| Compound | Case | Method | Remark | log10(net TOF / s⁻¹) at 150 °C, without competing reactions | log10(net TOF / s⁻¹) at 250 °C, without competing reactions | log10(net TOF / s⁻¹) at 350 °C, without competing reactions | log10(net TOF / s⁻¹) at 450 °C, without competing reactions |
|---|---|---|---|---|---|---|---|
| amorphous HfO2 with 6.7 OH per nm² | reaction O-H* + Mo(NtBu)2(NMe2)2 → O-Mo(NtBu)(NHtBu)(NMe2)2* (Mo(NtBu)2(NMe2)2 = bis(tert-butylimido)bis(dimethylamido)molybdenum), 2.39 nm² cell, gas at 10 Pa | transition-state theory on HSE06-D3(BJ)//r2SCAN+rVV10 | r2SCAN+rVV10 missed its lab check on sticking probabilities; one patch of a glass that a learned potential made; the product can fall back, so it assumes a further step that takes 1 s; with estimated vibrations | 2.8 | -0.9 | -3.9 | -6.1 |